hexagonal Cs3AgTe in P6_3/m, -1.5% uniaxial strain along [0001], other dimensions held by r2SCAN → strain energy 1.022 meV atom⁻¹, uniaxial stress (tension positive) -0.449 GPa